formula, symmetry, case, functional, remark, result
PdSi, Pnma, "free-standing 0.69 nm thick (010) film, 4 atomic layers", r²SCAN, not checked against measurements, "E − E_bulk per atom at 0 K 0.386 eV atom⁻¹; energy relative to bulk, normalised to the nominal surface area (T = 0 K) 1.44 J/m²"
h-BN, #194, "C replacing N complexed with a vacant B site, at the measured lattice, charge -1, spin 1/2, about C1 symmetry, nucleus: N with 3 B at 1.44 to 1.47 Å, 2.79 Å from the atom with the most spin", HSE, "a lower, rearranged state exists", atomic p spin population ρ_p (PAW sphere) 0.020 electrons
ZnGaInO4, #10, "Li replacing Zn complexed with a F interstitial, Ga and Zn ordered in rows, charge +1, spin 3/2, about C1 symmetry, nucleus: In with 6 O at 2.15 to 2.25 Å, 5.08 Å from the atom with the most spin", r²SCAN on HSE06 geometries, the isotropic part lacks core polarization, isotropic part of the ¹¹⁵In hyperfine interaction -6.18 MHz; axial hyperfine parameter b for indium-115 (with A∥ = a + 2b) 0.11 MHz
polar orthorhombic (Pca21) HfO2 with Sc on 6.25% of the cation sites and compensating vacancies on 1.56% of the O sites, -, "(001) film, +2% biaxial strain, Hf30Sc2O63 SQS cell, homogeneous polarization switching with polar and spacer layers interchanged", HSE06 on r²SCAN+rVV10 geometries, -, theoretical bandgap energy (at the transition state) 5.2 eV
Ge-I, -, "substitutional C impurity complexed with the vacancy, at the measured lattice, charge -2, spin 1, about Cs symmetry, nucleus: Ge with 4 Ge at 2.44 to 2.48 Å, 3.55 Å from the atom with the most spin, mean of 2 alike", DD-PBE0 on HSE06 geometries, -, Voronoi spin population of the atom 0.040 electrons
pristine GaP(110) surface, -, "etch step *GaBr + HBr(g) → *GaBr-Br + H (on 1 P), where Br is shared with Ga (HBr splitting its H-Br bond; once the site has reacted with 1 HBr), periodic surface cell, 1.25 nm² in area", r²SCAN+rVV10, not checked against measurements, E_ads of the reactant prior to reaction (more negative = stronger binding) -0.82 eV
WN, #221, "Cl interstitial, lowest-energy site, Cl kicks out N and occupies its site, Cl coordinated by 4 W and 8 N, host N displaced off-lattice, Cl referenced to HCl with H2 as by-product", r²SCAN+rVV10 on rescaled r²SCAN geometries, "not checked against measurements; the lowest interstitial has a host atom off its site, which may take a high barrier to reach; in the undisturbed crystal it would dissolve less, bind to vacancies much more strongly and perhaps move faster", solution energy without ZPE correction 3.80 eV; solution energy with zero-point vibrational energy (ZPVE) evaluated at the r2SCAN level 3.82 eV
4H-SiC, -, "Be replacing C, 4H polytype, charge +2, on the C site with 4 Si at 1.89 Å, atom: C with 1 Be at 1.84 Å and 4 Si at 1.89 to 1.93 Å, 1.8 Å from the defect", HSE06 ΔSCF on r²SCAN geometries, such values missed their lab check, C 1s XPS chemical shift vs. the equivalent site in the defect-free crystal 1.39 eV; C 1s core-level binding energy shift relative to the average over C sites in the perfect crystal 1.36 eV
amorphous indium zinc oxide with an atomic In:Zn ratio of 2:1, -, "O atom (bonded to 4 In; 3.48 Å from the defect) at an O vacancy holding one H (charge +1; as H on metal; the missing O was bonded to 2 In and 2 Zn; nearest metals Zn at 2.2 Å, Zn at 2.3 Å, In at 2.3 Å, In at 2.6 Å and In at 3.0 Å)", LAK on r²SCAN geometries, such values missed their lab check; a learned potential made the glass, ¹⁷O C_Q -1.80 MHz
(2×1)-reconstructed Si(100) surface with each dimer atom capped by a single H, -, "band of the C-C stretch of CH3 bonded to C (mixed with the symmetric N-C stretch of CH2 bonded to C and N; the 2nd highest in wavenumber of 3 such; one mode per cell) at the reacting site after the step Si-H* + Hf(NEt2)4 → Si-Hf(NEt2)3* + HNEt2, computational cell 1.2 nm² in area", rev-vdW-DF2, the product may have lower forms, mean bond length ⟨r⟩ of the stretching bonds 1.530 Å
"fluorinated α-Al2O3(1-102), with 8.2 terminal F and 8.2 bridging F per nm²", -, "band of the Al-F stretch of F bonded to Al (the higher in wavenumber of 2 such; one mode per cell), computational cell 1.2 nm² in area", r²SCAN+rVV10, -, mean bond length ⟨r⟩ of the stretching bonds 1.625 Å; Cartesian interatomic force constant along the bond 31.3 eV/Å²
ScAl3, #221, "Be diffusion via vacancies, Al-site substitutional–vacancy pair, vacancy also on the Al site", RPBE on r²SCAN geometries, the same calculation in r2SCAN missed its lab check, activation energy of diffusion at a fixed vacancy concentration 1.02 eV
ordered Hf0.5Zr0.5O2, #7, "Ta replacing Hf complexed with a vacant O site, polar orthorhombic phase, Hf and Zr in alternate (001) planes, charge +3, on the O site with 2 Hf at 2.13 to 2.25 Å and 2 Zr at 2.13 to 2.26 Å, atom: O with 1 Ta at 1.90 Å, 1 Hf at 2.28 Å and 1 Zr at 2.28 Å, 1.9 Å from the defect", r²SCAN, -, ground-state Bader charge of O -1.27 e; defect-induced change in the Bader charge on oxygen 0.05 e
SiHI2* on Si-terminated tetragonal MoSi2(112) with F* preadsorbed at 14.5 nm⁻², -, slab area 1.24 × 10⁻¹⁴ cm² per cell, optB88-vdW//rev-vdW-DF2, "the same calculation in rev-vdW-DF2 missed its lab check on clean surfaces; the surface itself rearranges; the layer rearranges into a higher form than its reference, and a lower one may exist; an adsorbed state may be short-lived; the layer has a lower arrangement that the search missed; may include a further rebuilding of the surface", "formation energy taking HI(g), SiH4(g) and H2(g) as reference states -1.82 eV; coverage-induced change in adsorption energy from the clean surface (positive if weaker) 0.95 eV"
bixbyite In2O3, #206, "Ga replacing In complexed with Mo replacing In, charge +2, spin 1/2, on the In site with 6 O at a mean 2.19 Å and the In site with 6 O at a mean 2.19 Å, about C1 symmetry, nucleus: In with 6 O at 2.14 to 2.34 Å, 3.39 Å from the atom with the most spin", HSE, -, C_Q(¹¹⁵In) 188 MHz; asymmetry of the EFG tensor 0.63; Voronoi spin population of the atom 0.003 electrons; PAW-sphere s spin population of the atom 0.002 electrons; atomic p spin population ρ_p (PAW sphere) 0.001 electrons
"thermal ALD of Mo3Si on Si-terminated Mo3Si(110) from MoF5, then SiHCl3, then H2", -, "doses: 10 Pa for 2 s then 100 Pa for 10 s then 100 Pa for 10 s, with 5 s purges", a mean-field microkinetic model on r²SCAN+rVV10//rev-vdW-DF2 (worse than guessing on published processes), "this model missed its lab check; some by-products' volatility is assumed; saturation is unsure, as dense layers rebuild the surface; self-limited growth, off the film's composition; the amount may depend on the film's assumed reach", net Si gain per ALD cycle at a substrate temperature of 400 °C 11 atoms/nm²
O vacancy with added H near the amorphous HfO2/amorphous SiO2 interface, -, "2.0 Å deep in a-HfO2, measured from interface 1", TASK, one site in one model; a metastable level in HSE06; the glass itself may hold the carrier; includes a wider rearrangement of the stack; the same calculation in HSE06 missed its lab check, (-1/-2) charge transition level above the VBM of amorphous HfO2 4.46 eV; (-2/-3) charge transition level above the VBM of amorphous HfO2 4.43 eV
H_i in a-InGaSnZnO (In:Ga:Sn:Zn = 2:1:1:2), -, "Sn–H–In bridge in charge state -1, Sn–H 1.75 Å, H–In 2.35 Å, min. H···O separation 2.59 Å", r²SCAN, a learned potential made the glass; this method's wavenumbers just missed their lab check, frequency of the highest harmonic H mode 1746 cm^-1; Bader charge of the hydrogen atom -0.40 e
polar orthorhombic (Pca21) HfO2 with Ba on 6.25% of the cation sites and Ta on 12.5% of the cation sites, -, "stress-free, one quasi-random Hf26Ta4Ba2O64 cell, uniform polarization reversal with the polar and spacer layers swapping roles", r²SCAN, the same calculation in r2SCAN+rVV10 missed its lab check; real films switch at far lower fields, "intrinsic E_c from the steepest slope of the path (forward) 6.9 MV/cm; ideal coercive field from the steepest point of the switching energy profile, backward 11.0 MV/cm"
"bare tetragonal SrTiO3(001), SrO-ended", -, "etch step CH2F2(g) → CH2F (on 1 O and 1 Sr) + F (on 2 Sr), with the surface's Ti-O and Sr-O parted (CH2F2 breaking its C-F bond), 1.21 nm² cell", transition-state theory on r²SCAN+rVV10, not checked against measurements, log10 of the reaction rate per free site (s⁻¹) from the gas at 1 Torr and 25 °C -20.7; log10 of the reaction rate per free site (s⁻¹) from the gas at 1 Torr and 250 °C -11.0; log10 of the reaction rate per free site (s⁻¹) from the gas at 1 Torr and 600 °C -5.6; log10 of the kinetic constant in s⁻¹ for the adsorbed molecule passing over the barrier at 25 °C -18.5; log10 of the kinetic constant in s⁻¹ for the adsorbed molecule passing over the barrier at 250 °C -5.3; log10 of the kinetic constant in s⁻¹ for the adsorbed molecule passing over the barrier at 600 °C 1.8
single Fe adatom at an A step (with a square microfacet) of Hf(0001), -, -, GGA-PBEsol, functionals disagree on its spin, distance to the nearest Hf atom at the step's foot 2.41 Å; absolute Hirshfeld spin moment at the foot of the step 0.00 Bohr magnetons
structurally rearranged amorphous Si3N4 surface bearing NH2 and NH groups, -, "one impact of a neutral 25 eV H atom, incident at 90° to the surface plane, undeflected path 1.12 Å from N and 0.41 Å from Si, respectively 4.2 and 5.2 Å beneath the highest host atom, depth positive below that atom, target temperature 0 K", r²SCAN molecular dynamics, "one trajectory, not a mean; a learned potential made the glass", E_kin of the projectile at 33.6 fs 21.33 eV
amorphous Ga-Zn oxide (Ga:Zn = 2:1), -, "O vacancy holding one H (charge 0; as H on metal; the missing O was bonded to 3 Ga; nearest metals Ga at 1.7 Å, Ga at 2.0 Å, Ga at 2.0 Å, Zn at 3.5 Å and Ga at 3.5 Å)", r²SCAN, not checked against measurements; a learned potential made the glass; this form is never the stable one in HSE06, "rms EPR linewidth ΔB_rms (whole pattern, In, Ga and H hyperfine structure) 92.6 mT; square root of the second central moment of the full EPR spectrum due to In, Ga and H hyperfine interactions without the nucleus contributing most 30.9 mT; normalized participation ratio of the spin density (~170-atom cell) 0.044"
amorphous gallium zinc oxide with an atomic Ga:Zn ratio of 5:1, -, "O atom (neighbours Ga at 1.83 Å (which has 4 O), Ga at 1.91 Å (4 O), Zn at 1.99 Å (4 O); 2.49 Å from the defect) at interstitial H (charge -1; as H on metal; nearest metals Ga at 1.6 Å, Ga at 2.3 Å, Ga at 2.8 Å, Ga at 2.9 Å and Zn at 3.0 Å)", HSE06 on r²SCAN geometries, such values missed their lab check; a learned potential made the glass; usually not the lowest form at this charge, ¹⁷O C_Q 6.28 MHz; asymmetry η_Q of the quadrupole coupling tensor 0.73